Simulation summary

Compound, Space group, System, Method, Remark, Result
"layered hexagonal (held flat) ZnO with Mg on 25% of the cation sites, with the dopants filling whole columns along c", -, "stress-free, Zn36Mg12O48 cell", GGA-PBEsol, the same calculation in HSE06 missed its lab check, computed bandgap (counting any defect levels) 1.14 eV
bare amorphous InGaZnO4, -, "surface O atom (bonded to Zn, In and Ga; 2.3 Å below the adsorbate-free surface's top heavy atom) beside intact adsorbed SiMe3(NHSiMe3), coverage 0.86 per nm²", r2SCAN on r2SCAN+rVV10 geometries, "one small patch, and a learned potential made the glass; a bond of the surface opens", "net Bader charge of the oxygen atom in the ground state -1.27 e; Bader charge on O in the core-hole state, including the charge of the hole -0.81 e"
Os, P63/mmc, "freestanding [0001]-oriented nanowire, 0.46 nm in diameter,, 5 atoms per repeat", r²SCAN, "not checked against measurements; the relaxation wasn't fully converged; magnetic here, unlike the bulk, perhaps spuriously", E − E_bulk per atom at 0 K 3.014 eV per atom; excess energy normalized by the nominal surface area at 0 K 3.91 J/m^2
gas-phase reaction TiF2(OH)2 → TiF(OH)2 + F, -, -, CCSD(T)//PBE0-D3(BJ), -, DH_298 (bond dissociation enthalpy) 555.4 kJ/mol
vacuum-separated Hf0.5Zr0.5O2 (111) slab containing 3 cation planes and constructed from the non-centrosymmetric orthorhombic structure (space group Pca2_1), -, "polar axis c, Hf and Zr in alternate planes, with 4 H2O taken up on each face per 45 Å² cell", one-shot HSE06 on r2SCAN+rVV10 orbitals and geometries, not checked against measurements, energy of the parent bulk crystal relative to the bulk monoclinic (P21/c) phase 66.1 meV per cation
"hydroxylated (101) surface of α-cristobalite SiO2, 4.9 OH nm⁻², all single silanols", -, "reaction O-Sn(NMe2)3* + H → O-Sn(NMe2)2* + HNMe2 (ligand's removal by a hydrogen atom; following O-H* + Sn(NMe2)4 → O-Sn(NMe2)3* + HNMe2; the grafted Sn is bonded to one O of the surface), 1.63 nm² cell", transition-state theory on HSE06-D3(BJ)//r2SCAN+rVV10 with a CCSD(T) cluster correction, not checked against measurements; a barrierless path may exist; a lower path may exist, log10 of the reaction rate per free site in s⁻¹ from the gas at 1 Torr and 100 °C 2.7; log10 of the reaction rate per free site in s⁻¹ from the gas at 1 Torr and 200 °C 3.1; log10 of the reaction rate per free site in s⁻¹ from the gas at 1 Torr and 300 °C 3.4; log10 of the reaction rate per free site in s⁻¹ from the gas at 1 Torr and 400 °C 3.7
hydroxylated m-HfO2(001) with 7.6 bridging OH/nm², -, "band of the umbrella of CH3 bonded to Si (3 modes per cell) at the reacting site after the step O-H* + SiMe3(NMe2) → O-SiMe3* + HNMe2, 1.1 nm² cell", GGA-PBEsol, not checked against measurements; the product may have lower forms, per-cell infrared absorption intensity for light polarized normal to the surface 21 km/mol
oxygen at the coincidence interface joining Ir(111) to a graphene bilayer, -, "most stable site, one solute atom per 0.83 nm², matched at 13:16 surface cells, rotated by 13.9°, graphene strained by -0.5% and -0.5%", r2SCAN+rVV10, "an idealized interface, with no sites tried inside the graphene", closest O-Ir separation at the solute atom 2.01 angstrom; closest O-C separation at the solute atom 2.46 angstrom; O solute charge from Bader analysis -0.86 e; oxygen solute atomic volume from Voronoi analysis 13.7 Å^3